Calculated properties

According to MACE-MPA-0 (machine-learned potential), ordered YAs₀.₅Sb₀.₅ (space group P3m1) (at 3 GPa) has a volume of 26.6 Å³ per atom. At the OFR2 level, Bi₄Sb₃Se (space group Pm) shows a volume of 30.7 Å³ per atom.